Calculated properties

Compound, Case, Functional, Remark, BE(Ir 4f7/2) relative to the Fermi edge with single-line experimental calibration [eV], Ir 4f7/2 binding energy shift relative to the substrate peak [eV]
bare Ir(111), "surface Ir atom (bonded to 9 Ir, and to Ge of the adsorbate; 0.1 Å above the adsorbate-free surface's top heavy atom) beside the adsorbed product of the step GeH4 → GeH3* + H*, coverage 0.98 per nm²", PBEsol ΔSCF on r²SCAN+rVV10 geometries, "its lab check passed, but had no case like this; the product may have lower forms", 60.41, -0.40